## cubic Be₃₂OSe₃₁ [P4̄3m]
DFT (r2SCAN) results
total magnetic moment per atom: 0.00 μB/atom

## hexagonal Ca₅Ni₉As₇ [P6̄]
DFT (r2SCAN) results
total magnetic moment per atom: 0.00 μB/atom

## monoclinic Sc₂Ti₂O₇ [C2/m]
HSEsol results
total magnetic moment per atom: 0.00 μB/atom

## tetragonal Cu₈Si [I4/mmm]
revTPSS results
total magnetic moment per atom: 0.00 μB/atom

## rhombohedral Y₂CoNi₅ [R3m]
DFT (r2SCAN) results
remark: the magnetic order is undecided
total magnetic moment per atom: 0.29 μB/atom

## rhombohedral BaSr₈Ca₁₈O₂₇ [R3̄m]
DFT (r2SCAN) results
total magnetic moment per atom: 0.00 μB/atom

## triclinic In₇SbSe₂₀ [P1]
r2SCAN+rVV10 results
total magnetic moment per atom: 0.00 μB/atom

## tetragonal LaMg₆Zn₂ [P4/mmm]
DFT (r2SCAN) results
total magnetic moment per atom: 0.00 μB/atom